LAK on r2SCAN geometries gives a Ga atom (bonded to 4 O; 3.77 Å from the defect) at an O vacancy holding one H (charge -1; as H on metal; the missing O was bonded to 1 In, 1 Ga and 1 Zn; nearest metals Ga at 1.8 Å, Zn at 2.1 Å, In at 2.3 Å, Zn at 2.9 Å and Zn at 3.2 Å) in reduced-density amorphous InGaZnO4 (ρ = 5.24 g cm⁻³) (remark: such values missed their lab check; a learned potential made the glass; it may ionize in a larger cell; metals trap two of the electrons, and in HSE06 such forms are almost never as stable as charge +1) a ⁷¹Ga quadrupole coupling constant (C_Q) of 15.2 MHz.